Computed values

Crystal, Symmetry, System, Theory, Remark, Energy of substitution [eV]
In3Y9N2, P-3m1, "Pb replacing In (site 2 of 2), 1/6 substitution", HSE06 hybrid DFT, -, 0.14
IrNb, P4/mmm, "Na replacing Ir, 1/16 substitution", r²SCAN+SOC, doubtful: it includes the strain energy of another functional's geometry, 3.34
Al2NiIr2MnTi2, P-4m2, "Ru replacing Ir (site 1 of 2), 1/8 substitution", DFT (PBEsol), -, 0.64
SrMgSc2Au4, R-3m, "W substituting for Sc, 1 in 8", MACE-MPA-0 (machine-learned potential), -, 3.77
Pt4Mo, C2/m, "Ni replacing Pt, 1/24 substitution", PET-OMat-S (machine-learned potential), -, 0.17
WO3, P212121, "Ta replacing W, 1/8 substitution", r2SCAN meta-GGA, -, -0.28
Y4Rh, I-42d, "Co substituting for Rh, 1 in 6", HSE06 hybrid DFT, doubtful, 2.33
Pd2PtTe4Se2, Cm, "Cl replacing Se (next to 3 Pd), 1/6 substitution", DFT (PBEsol), -, -0.15
GaIn3Sc2N6, Cm, "O replacing N (site 6 of 6), 1/24 substitution", r²SCAN+rVV10, -, -2.00
Ti2ZrHfSe8, -, "Br replacing Se (next to 2 Ti and 1 Zr) in a sheet, 1/32 substitution", DFT (PBEsol), -, -0.69
Rh2NiS4, I41/amd, "As replacing S, 1/16 substitution", HSE06 hybrid DFT, doubtful: it includes the strain energy of another functional's geometry, 0.61
Cd4STe3, Pmm2, "Cl substituting for S, 1 in 4", DFT-LDA, -, 0.62
In2CaO4, Cmcm, "F replacing O (next to 2 Ca and 3 In), 1/16 substitution", r2SCAN meta-GGA, -, 0.15
Ga3NPSb, C2, "Se replacing Sb, 1/5 substitution", HSE06 hybrid DFT, -, -1.39
Ga7NP3As3, Cm, "Sb replacing P (site 2 of 3), 1/9 substitution", mBEEF, doubtful: it includes the strain energy of another functional's geometry, 1.06
Ba3W2O9, R-3c, "Gd substituting for Ba, 1 in 6", r2SCAN meta-GGA, -, 1.53
B2 KF, -, "Cl replacing F, 1/16 substitution", SevenNet-0 (machine-learned potential), -, 1.79
2H-TaS2, -, "La replacing Ta, 1/8 substitution", rev-vdW-DF2, doubtful: it includes the strain energy of another functional's geometry, 1.63
BaCu2InS4, I-42m, "Ga substituting for In, 1 in 4", BEEF-vdW, doubtful: it includes the strain energy of another functional's geometry, -0.40
hexagonal perovskite Nb4Ba5O15, -, "Ta replacing Nb (3-fold site), 1/4 substitution", WC, doubtful: it includes the strain energy of another functional's geometry, -0.43
AlFr2Sb2, C2/c, "Cd replacing Al, 1/6 substitution", DFT (PBEsol), -, 0.79
TiNi3Y2Ge4, P-4m2, "Pd replacing Ni (8-fold site), 1/12 substitution", HSE06 hybrid DFT, doubtful: it includes the strain energy of another functional's geometry, -0.87
SnSbTe3, P21/m, "P replacing Sb, 1/8 substitution", BEEF-vdW, -, 0.78
Ni2Zr2P3, P-1, "Pt replacing Ni (site 1 of 2), 1/8 substitution", r2SCAN meta-GGA, -, 0.41
CoTlB2O6, R-3, "Mn replacing Co, 1/4 substitution", r²SCAN+rVV10, "doubtful: the cells may be in different spin or electronic states, so their differences needn't come from the stated change", -1.30
Chevrel-phase Mo3S4, -, "B replacing S (4-fold site), 1/16 substitution", optB88-vdW, doubtful: it includes the strain energy of another functional's geometry, 3.34
TiAu4, C2/m, "Ge substituting for Au, 1 in 24", r2SCAN meta-GGA, -, 1.33
Hf4NiSn, P4/mcc, "Ge substituting for Sn, 1 in 4", BEEF-vdW, -, -1.06
Ga7AsSb6, Imm2, "Te substituting for Sb (site 3 of 3), 1 in 12", SCAN+rVV10, doubtful: it includes the strain energy of another functional's geometry, 0.30
alpha2-AlTi3, -, "Zn replacing Ti, 1/18 substitution", HSE06 hybrid DFT, doubtful: it includes the strain energy of another functional's geometry, 0.35
NiPtBi2O8, P2/m, "Zr substituting for Bi, 1 in 4", HSE06 hybrid DFT, doubtful: it includes the strain energy of another functional's geometry, -6.81
tetragonal AlPt3, P4/mbm, "Bi replacing Pt (site 3 of 3), 1/24 substitution", vdW-DF3-opt1, doubtful: it includes the strain energy of another functional's geometry, 1.39